Computed values

DFT-r2SCAN gives WRuO4 (P-421m) a net magnetization of 0.00 μ_B/atom.
DFT-r2SCAN gives CsGeI3 (P212121) a net magnetization of 0.00 μ_B/atom.
DFT-r2SCAN predicts that GaCuPt2 (P4/mmm) has a net magnetization of 0.00 μ_B/atom.
DFT-r2SCAN gives Y2HfSi (Pnma) a net magnetization of 0.00 μ_B/atom.
r²SCAN+U predicts that V3Mn2Mg7O12 (P-1) has a net magnetization of 0.00 μ_B/atom.
DFT-r2SCAN gives Cu2Ba2Se3 (P21/m) a net magnetization of 0.00 μ_B/atom.
r²SCAN+rVV10 predicts that AgBi2TaS6 (P21) has a net magnetization of 0.00 μ_B/atom.
DFT-r2SCAN gives FeSi3 (Cmcm) a net magnetization of 0.00 μ_B/atom.
DFT-r2SCAN gives Y3B (Pnma) a net magnetization of 0.49 μ_B/atom.
DFT-r2SCAN gives Al7NiCu6Te14 (P-4m2) (remark: the magnetic order is undecided) a net magnetization of 0.04 μ_B/atom.
r²SCAN+rVV10 gives CaSb4Te4 (P-3m1) a net magnetization of 0.00 μ_B/atom.
r²SCAN+rVV10 predicts that Ta2AgYTe6 (Cm) has a net magnetization of 0.00 μ_B/atom.
DFT (LDA) gives Os5Re4B (P-6m2) a net magnetization of 0.00 μ_B/atom.
r²SCAN+rVV10 gives V6NiTe6 (P-62m) a net magnetization of 0.00 μ_B/atom.
r²SCAN+rVV10 gives PAt3O4 (P2/c) a net magnetization of 0.00 μ_B/atom.
HSE06+D3 predicts that Fe8O15H6 (C2) has a net magnetization of 0.00 μ_B/atom.
DFT-r2SCAN predicts that Mg2ScCr3O12C2 (P1) (remark: the magnetic order is undecided) has a net magnetization of 0.00 μ_B/atom.
DFT-r2SCAN gives GaCuMn2 (I4/mmm) a net magnetization of 0.00 μ_B/atom.
DFT-r2SCAN gives Bi4Sn3Ba3 (P21/m) a net magnetization of 0.00 μ_B/atom.
DFT-r2SCAN gives TlGeSe3 (Cc) a net magnetization of 0.00 μ_B/atom.
DFT-r2SCAN gives Ga3NbB2 (Amm2) a net magnetization of 0.00 μ_B/atom.
DFT-r2SCAN predicts that Pd5C3Bi (C2/c) has a net magnetization of 0.00 μ_B/atom.
DFT-r2SCAN predicts that ordoñezite (ZnSb2O6) has a net magnetization of 0.00 μ_B/atom.
r²SCAN+rVV10 gives Al2GeSb2 (P21) a net magnetization of 0.00 μ_B/atom.